Relaxed structures from a DFT study of Sn on Zn's site at the perfect basal screw dislocation in ZnO (P63mc)

They can include metastable forms and reference structures, such as a clean host or a free molecule. Learned potentials proposed many of the starting structures, and made any amorphous part.

The defect in the perfect supercell (O288SnZn287, charge +2), relaxed in r2SCAN:
576
Lattice="16.8108 -15.6338 0 16.8108 15.6338 0 0 0 12.941" pbc="T T T"
O 18.678 -13.73 -0.001
Zn 14.933 -13.027 -0.001
O 14.962 -11.068 0
O 20.534 -11.061 -0.001
Zn 13.083 -10.431 0
Zn 18.677 -10.393 -0.001
O 13.095 -8.461 0
O 24.261 -8.461 -0.001
O 18.677 -8.439 -0.001
Zn 9.365 -7.84 0
Zn 14.953 -7.81 0
Zn 20.544 -7.799 -0.001
O 9.365 -5.86 0
O 26.13 -5.856 0
O 14.958 -5.841 0
O 20.543 -5.833 0
Zn 7.503 -5.245 0
Zn 13.09 -5.216 0
Zn 18.678 -5.194 0
Zn 24.265 -5.216 0
O 7.492 -3.261 0
O 29.864 -3.256 0
O 13.087 -3.24 0
O 18.677 -3.222 0
O 24.268 -3.24 0
Zn 3.803 -2.755 0
Zn 9.369 -2.632 0
Zn 14.952 -2.6 0
Zn 20.544 -2.593 0
Zn 26.132 -2.62 0
O 3.753 -0.659 -0.001
O 9.356 -0.652 0
O 31.763 -0.658 0
O 14.95 -0.623 0
O 20.547 -0.617 0
O 26.149 -0.642 0
Sn 1.869 -0.083 -0.001
Zn 7.508 -0.021 -0.001
Zn 13.084 -0.004 0
Zn 18.68 0.013 0
Zn 24.28 -0.004 0
Zn 29.856 -0.027 0
O 29.901 1.946 0
O 7.455 1.952 -0.001
O 13.07 1.975 0
O 18.679 1.993 0
O 24.289 1.974 0
Zn 3.817 2.645 -0.001
Zn 9.336 2.588 -0.001
Zn 14.938 2.609 0
Zn 20.547 2.616 0
Zn 26.156 2.59 0
O 9.318 4.562 -0.001
O 14.934 4.591 0
O 20.547 4.599 0
O 26.168 4.568 0
Zn 7.459 5.202 -0.001
Zn 13.06 5.195 0
Zn 18.681 5.225 0
Zn 24.3 5.196 0
O 13.057 7.177 0
O 18.682 7.218 0
O 24.304 7.177 0
Zn 9.32 7.801 -0.001
Zn 14.921 7.794 0
Zn 20.554 7.822 0
O 14.92 9.783 0
O 20.549 9.829 0
Zn 13.041 10.393 0
Zn 18.681 10.414 0
O 18.682 12.489 0
Zn 14.906 12.985 0
O 15.889 -13.69 1.611
O 12.163 -11.074 1.617
O 17.753 -11.061 1.611
Zn 15.874 -10.409 1.618
Zn 21.476 -10.41 1.625
O 10.297 -8.465 1.618
O 15.888 -8.449 1.617
O 21.466 -8.449 1.616
Zn 12.161 -7.829 1.619
Zn 17.748 -7.798 1.62
Zn 23.338 -7.818 1.617
O 6.56 -5.855 1.619
O 12.164 -5.854 1.618
O 17.751 -5.832 1.618
O 23.335 -5.846 1.617
Zn 10.298 -5.232 1.619
Zn 15.884 -5.202 1.619
Zn 21.473 -5.202 1.619
Zn 27.058 -5.232 1.619
O 4.695 -3.252 1.633
O 10.291 -3.253 1.618
O 27.065 -3.253 1.618
O 15.882 -3.228 1.618
O 21.472 -3.228 1.618
Zn 6.585 -2.651 1.624
Zn 12.159 -2.616 1.619
Zn 17.747 -2.592 1.618
Zn 23.339 -2.605 1.618
Zn 28.925 -2.636 1.621
O 0.924 -0.66 1.63
O 6.563 -0.665 1.613
O 28.953 -0.655 1.619
O 12.151 -0.638 1.618
O 17.748 -0.615 1.617
O 23.347 -0.628 1.617
Zn 10.29 -0.018 1.619
Zn 15.881 0.008 1.618
Zn 21.48 0.008 1.617
Zn 27.075 -0.019 1.619
Zn 32.569 -0.007 1.648
O 4.655 1.943 1.615
O 10.262 1.959 1.617
O 15.875 1.988 1.617
O 21.483 1.988 1.616
O 27.095 1.958 1.617
Zn 6.551 2.596 1.622
Zn 12.134 2.593 1.617
Zn 17.743 2.616 1.616
Zn 23.353 2.602 1.617
Zn 28.955 2.586 1.617
O 6.517 4.561 1.615
O 12.123 4.571 1.617
O 17.743 4.6 1.614
O 23.357 4.584 1.617
Zn 10.256 5.193 1.617
Zn 15.872 5.211 1.617
Zn 21.491 5.212 1.616
Zn 27.101 5.192 1.618
O 10.25 7.17 1.617
O 15.874 7.199 1.617
O 21.491 7.2 1.613
Zn 12.117 7.793 1.618
Zn 17.739 7.821 1.618
Zn 23.372 7.792 1.619
O 12.118 9.774 1.618
O 17.74 9.828 1.614
Zn 15.842 10.378 1.622
Zn 21.511 10.379 1.635
O 15.85 12.381 1.621
Zn 17.706 -12.989 1.687
Zn 4.759 -0.009 1.699
Zn 17.709 12.877 1.668
O 18.681 -13.691 3.227
Zn 14.934 -13.038 3.247
O 14.962 -11.073 3.231
O 20.538 -11.069 3.231
Zn 13.086 -10.435 3.236
Zn 18.681 -10.408 3.243
O 13.095 -8.464 3.235
O 24.26 -8.464 3.234
O 18.676 -8.448 3.233
Zn 9.363 -7.84 3.236
Zn 14.954 -7.816 3.238
Zn 20.543 -7.807 3.238
O 9.364 -5.861 3.236
O 26.129 -5.858 3.235
O 14.959 -5.845 3.236
O 20.543 -5.838 3.235
Zn 7.502 -5.244 3.242
Zn 13.091 -5.218 3.236
Zn 18.679 -5.198 3.237
Zn 24.265 -5.218 3.236
O 7.495 -3.261 3.242
O 29.862 -3.262 3.238
O 13.088 -3.242 3.236
O 18.677 -3.225 3.236
O 24.267 -3.242 3.236
Zn 9.368 -2.633 3.239
Zn 14.953 -2.602 3.236
Zn 20.543 -2.595 3.236
Zn 26.132 -2.622 3.237
O 3.729 -0.66 3.224
O 9.353 -0.653 3.236
O 14.949 -0.624 3.235
O 20.547 -0.618 3.234
O 26.147 -0.643 3.234
Zn 7.502 -0.029 3.248
Zn 13.083 -0.006 3.236
Zn 18.68 0.012 3.234
Zn 24.278 -0.006 3.235
Zn 29.854 -0.028 3.248
O 7.458 1.946 3.234
O 29.897 1.947 3.233
O 13.069 1.973 3.235
O 18.679 1.992 3.233
O 24.289 1.973 3.233
Zn 3.743 2.606 3.247
Zn 9.335 2.586 3.236
Zn 14.937 2.604 3.234
Zn 20.548 2.612 3.234
Zn 26.157 2.589 3.235
O 9.318 4.561 3.233
O 14.933 4.586 3.232
O 20.55 4.595 3.232
O 26.168 4.567 3.235
Zn 7.458 5.198 3.237
Zn 13.06 5.193 3.235
Zn 18.68 5.212 3.233
Zn 24.299 5.194 3.236
O 13.057 7.175 3.235
O 18.679 7.201 3.23
O 24.303 7.176 3.236
Zn 9.319 7.799 3.235
Zn 14.922 7.79 3.239
Zn 20.556 7.793 3.239
O 14.921 9.778 3.239
O 20.555 9.784 3.24
Zn 13.044 10.388 3.239
Zn 3.754 -2.652 3.252
O 31.74 -0.669 3.253
Zn 1.894 -0.01 3.341
Zn 18.688 10.376 3.256
O 18.69 12.38 3.252
Zn 14.906 12.98 3.256
O 15.887 -13.686 4.848
O 17.752 -11.074 4.848
O 6.537 -0.659 4.849
O 4.66 1.94 4.848
O 17.743 4.592 4.85
Zn 17.743 -13.037 4.867
O 12.162 -11.075 4.851
Zn 15.882 -10.428 4.854
Zn 21.474 -10.429 4.856
O 10.296 -8.466 4.853
O 15.887 -8.46 4.852
O 21.466 -8.461 4.851
Zn 12.161 -7.832 4.854
Zn 17.748 -7.81 4.855
Zn 23.335 -7.825 4.853
O 6.555 -5.859 4.854
O 12.164 -5.857 4.853
O 23.334 -5.852 4.852
O 17.751 -5.841 4.853
Zn 10.298 -5.234 4.855
Zn 15.885 -5.206 4.854
Zn 21.472 -5.206 4.854
Zn 27.058 -5.235 4.854
O 4.686 -3.258 4.857
O 10.293 -3.255 4.855
O 27.063 -3.256 4.854
O 15.883 -3.232 4.853
O 21.471 -3.232 4.853
Zn 6.562 -2.642 4.857
Zn 12.159 -2.617 4.854
Zn 17.748 -2.594 4.854
Zn 23.337 -2.607 4.853
Zn 28.924 -2.638 4.859
O 0.911 -0.672 4.861
O 28.939 -0.658 4.857
O 12.149 -0.639 4.854
O 17.749 -0.617 4.852
O 23.346 -0.63 4.851
Zn 4.684 -0.033 4.869
Zn 10.286 -0.02 4.857
Zn 15.881 0.005 4.853
Zn 21.479 0.005 4.852
Zn 27.069 -0.019 4.855
Zn 32.663 -0.024 4.869
O 10.263 1.958 4.852
O 15.874 1.985 4.852
O 21.483 1.985 4.851
O 27.094 1.958 4.852
Zn 6.536 2.584 4.855
Zn 12.133 2.591 4.853
Zn 17.743 2.609 4.852
Zn 23.354 2.597 4.852
Zn 28.955 2.585 4.854
O 6.521 4.555 4.851
O 12.124 4.569 4.852
O 23.361 4.577 4.853
Zn 10.256 5.19 4.852
Zn 15.869 5.197 4.853
Zn 21.492 5.198 4.853
Zn 27.101 5.191 4.853
O 10.249 7.167 4.852
O 15.868 7.181 4.853
O 21.494 7.182 4.853
Zn 12.117 7.79 4.853
Zn 17.736 7.789 4.856
Zn 23.368 7.791 4.854
O 12.116 9.77 4.854
O 17.734 9.779 4.856
Zn 15.859 10.381 4.858
Zn 21.503 10.388 4.861
O 15.868 12.368 4.856
Zn 17.729 12.974 4.873
O 18.68 -13.696 6.47
Zn 14.944 -13.046 6.47
O 14.96 -11.076 6.47
O 20.539 -11.079 6.47
Zn 13.087 -10.438 6.47
Zn 18.679 -10.426 6.47
O 13.094 -8.466 6.471
O 18.676 -8.459 6.47
O 24.26 -8.467 6.47
Zn 9.362 -7.841 6.471
Zn 14.955 -7.821 6.47
Zn 20.542 -7.815 6.47
O 9.362 -5.861 6.471
O 26.128 -5.861 6.47
O 14.96 -5.849 6.471
O 20.542 -5.844 6.47
Zn 7.498 -5.242 6.471
Zn 13.093 -5.22 6.471
Zn 18.679 -5.201 6.47
Zn 24.264 -5.221 6.47
O 7.49 -3.26 6.47
O 29.869 -3.263 6.471
O 13.089 -3.244 6.471
O 18.677 -3.228 6.471
O 24.265 -3.244 6.471
Zn 3.746 -2.649 6.47
Zn 9.362 -2.631 6.47
Zn 14.954 -2.603 6.471
Zn 20.543 -2.596 6.471
Zn 26.13 -2.623 6.471
O 3.724 -0.663 6.47
O 9.342 -0.651 6.47
O 31.738 -0.665 6.47
O 14.95 -0.626 6.471
O 20.547 -0.619 6.471
O 26.142 -0.645 6.471
Zn 1.862 -0.035 6.47
Zn 7.482 -0.03 6.47
Zn 13.083 -0.008 6.47
Zn 18.68 0.009 6.471
Zn 24.274 -0.007 6.471
Zn 29.865 -0.026 6.47
O 7.459 1.946 6.47
O 29.897 1.95 6.47
O 13.068 1.971 6.47
O 18.678 1.989 6.471
O 24.289 1.971 6.47
Zn 3.739 2.586 6.469
Zn 9.332 2.584 6.47
Zn 14.937 2.599 6.47
Zn 20.549 2.604 6.471
Zn 26.156 2.589 6.47
O 9.32 4.56 6.47
O 14.932 4.58 6.47
O 20.552 4.586 6.471
O 26.169 4.566 6.471
Zn 7.457 5.193 6.47
Zn 13.059 5.191 6.47
Zn 18.682 5.199 6.471
Zn 24.299 5.193 6.471
O 13.056 7.171 6.47
O 18.682 7.185 6.47
O 24.303 7.173 6.471
Zn 9.318 7.796 6.47
Zn 14.922 7.788 6.47
Zn 20.555 7.791 6.471
O 14.922 9.771 6.47
O 20.552 9.777 6.47
Zn 13.049 10.389 6.47
Zn 18.683 10.379 6.47
O 18.687 12.368 6.47
Zn 14.918 12.987 6.47
O 15.887 -13.686 8.091
Zn 17.743 -13.037 8.073
O 12.162 -11.075 8.089
O 17.752 -11.074 8.092
Zn 15.882 -10.428 8.086
Zn 21.474 -10.429 8.083
O 10.296 -8.466 8.088
O 15.887 -8.46 8.089
O 21.466 -8.461 8.088
Zn 12.161 -7.832 8.088
Zn 17.748 -7.81 8.085
Zn 23.335 -7.825 8.087
O 6.555 -5.859 8.087
O 12.164 -5.857 8.088
O 23.334 -5.852 8.088
O 17.751 -5.841 8.088
Zn 10.298 -5.234 8.086
Zn 15.885 -5.206 8.087
Zn 21.472 -5.206 8.086
Zn 27.058 -5.235 8.087
O 4.686 -3.258 8.083
O 10.293 -3.255 8.085
O 27.063 -3.256 8.088
O 15.883 -3.232 8.089
O 21.471 -3.232 8.088
Zn 6.562 -2.642 8.084
Zn 12.159 -2.617 8.087
Zn 17.748 -2.594 8.088
Zn 23.337 -2.607 8.088
Zn 28.924 -2.638 8.083
O 0.911 -0.672 8.079
O 6.537 -0.659 8.091
O 28.939 -0.658 8.083
O 12.149 -0.639 8.087
O 17.749 -0.617 8.089
O 23.346 -0.63 8.09
Zn 4.684 -0.033 8.071
Zn 10.286 -0.02 8.084
Zn 15.881 0.005 8.089
Zn 21.479 0.005 8.089
Zn 27.068 -0.019 8.086
Zn 32.663 -0.024 8.071
O 4.66 1.94 8.091
O 10.263 1.958 8.087
O 15.874 1.985 8.089
O 21.483 1.985 8.09
O 27.094 1.958 8.088
Zn 6.536 2.584 8.084
Zn 12.134 2.591 8.088
Zn 17.743 2.609 8.09
Zn 23.354 2.597 8.088
Zn 28.955 2.585 8.086
O 6.521 4.555 8.089
O 12.124 4.569 8.089
O 17.743 4.592 8.091
O 23.361 4.577 8.088
Zn 10.256 5.19 8.088
Zn 15.869 5.197 8.088
Zn 21.492 5.198 8.088
Zn 27.101 5.191 8.088
O 10.249 7.167 8.088
O 15.868 7.181 8.088
O 21.494 7.182 8.088
Zn 12.117 7.79 8.087
Zn 17.736 7.789 8.085
Zn 23.368 7.791 8.087
O 12.116 9.77 8.086
O 17.734 9.779 8.085
Zn 15.859 10.381 8.083
Zn 21.503 10.388 8.08
O 15.868 12.368 8.085
Zn 17.729 12.974 8.068
Zn 1.894 -0.01 9.598
O 18.681 -13.691 9.713
Zn 14.934 -13.038 9.693
O 14.962 -11.073 9.71
O 20.538 -11.069 9.708
Zn 13.086 -10.435 9.705
Zn 18.681 -10.408 9.696
O 13.095 -8.464 9.706
O 24.26 -8.464 9.706
O 18.676 -8.448 9.707
Zn 9.363 -7.84 9.705
Zn 14.954 -7.815 9.702
Zn 20.543 -7.807 9.702
O 9.364 -5.861 9.705
O 26.129 -5.858 9.706
O 14.959 -5.845 9.705
O 20.543 -5.838 9.705
Zn 7.502 -5.244 9.699
Zn 13.091 -5.218 9.705
Zn 18.679 -5.198 9.704
Zn 24.265 -5.218 9.704
O 7.495 -3.261 9.698
O 29.862 -3.262 9.703
O 13.088 -3.242 9.706
O 18.677 -3.225 9.706
O 24.267 -3.242 9.706
Zn 3.754 -2.652 9.688
Zn 9.368 -2.633 9.702
Zn 14.953 -2.602 9.705
Zn 20.543 -2.595 9.706
Zn 26.132 -2.622 9.705
O 3.729 -0.66 9.715
O 9.353 -0.653 9.705
O 31.74 -0.669 9.687
O 14.949 -0.624 9.706
O 20.547 -0.618 9.707
O 26.147 -0.643 9.707
Zn 7.502 -0.029 9.692
Zn 13.083 -0.006 9.704
Zn 18.68 0.012 9.707
Zn 24.278 -0.006 9.707
Zn 29.854 -0.028 9.693
O 7.458 1.946 9.705
O 29.897 1.947 9.707
O 13.069 1.973 9.706
O 18.679 1.992 9.708
O 24.289 1.973 9.707
Zn 3.743 2.606 9.692
Zn 9.335 2.586 9.704
Zn 14.937 2.604 9.707
Zn 20.548 2.612 9.707
Zn 26.157 2.589 9.706
O 9.318 4.561 9.706
O 14.933 4.586 9.709
O 20.55 4.595 9.709
O 26.168 4.567 9.706
Zn 7.458 5.198 9.703
Zn 13.06 5.194 9.706
Zn 18.68 5.212 9.708
Zn 24.299 5.194 9.705
O 13.057 7.175 9.706
O 18.679 7.201 9.711
O 24.303 7.176 9.706
Zn 9.319 7.799 9.705
Zn 14.922 7.791 9.702
Zn 20.556 7.793 9.702
O 14.921 9.778 9.702
O 20.555 9.784 9.701
Zn 13.044 10.388 9.702
Zn 18.688 10.376 9.685
O 18.69 12.38 9.689
Zn 14.906 12.98 9.684
Zn 4.759 -0.009 11.241
O 15.889 -13.69 11.329
Zn 17.706 -12.989 11.252
O 12.163 -11.074 11.324
O 17.753 -11.061 11.329
Zn 15.874 -10.409 11.322
Zn 21.476 -10.41 11.314
O 10.297 -8.465 11.323
O 15.888 -8.449 11.324
O 21.466 -8.449 11.323
Zn 12.161 -7.829 11.323
Zn 17.748 -7.798 11.32
Zn 23.338 -7.818 11.322
O 6.56 -5.855 11.322
O 12.164 -5.854 11.323
O 17.751 -5.832 11.323
O 23.335 -5.846 11.323
Zn 10.298 -5.232 11.322
Zn 15.883 -5.202 11.322
Zn 21.473 -5.202 11.322
Zn 27.058 -5.232 11.322
O 4.695 -3.252 11.307
O 10.291 -3.254 11.322
O 27.065 -3.253 11.323
O 15.882 -3.228 11.324
O 21.472 -3.228 11.323
Zn 6.585 -2.651 11.316
Zn 12.159 -2.616 11.323
Zn 17.747 -2.592 11.323
Zn 23.339 -2.605 11.323
Zn 28.925 -2.636 11.32
O 0.924 -0.66 11.31
O 6.563 -0.665 11.327
O 28.953 -0.655 11.321
O 12.151 -0.638 11.323
O 17.748 -0.615 11.324
O 23.347 -0.628 11.325
Zn 10.29 -0.018 11.321
Zn 15.881 0.008 11.324
Zn 21.48 0.008 11.324
Zn 27.075 -0.019 11.322
Zn 32.569 -0.007 11.292
O 4.655 1.943 11.324
O 10.262 1.959 11.323
O 15.875 1.988 11.325
O 21.483 1.988 11.325
O 27.095 1.958 11.324
Zn 6.551 2.596 11.317
Zn 12.134 2.593 11.323
Zn 17.743 2.616 11.325
Zn 23.353 2.602 11.324
Zn 28.955 2.586 11.323
O 6.517 4.561 11.324
O 12.123 4.571 11.324
O 17.743 4.6 11.327
O 23.357 4.584 11.324
Zn 10.256 5.193 11.323
Zn 15.872 5.211 11.323
Zn 21.491 5.212 11.325
Zn 27.101 5.192 11.323
O 10.25 7.17 11.323
O 15.874 7.199 11.323
O 21.491 7.2 11.329
Zn 12.117 7.793 11.322
Zn 17.739 7.821 11.323
Zn 23.372 7.792 11.323
O 12.118 9.774 11.323
O 17.74 9.828 11.327
Zn 15.841 10.378 11.319
Zn 21.512 10.379 11.306
O 15.85 12.381 11.319
Zn 17.709 12.877 11.273
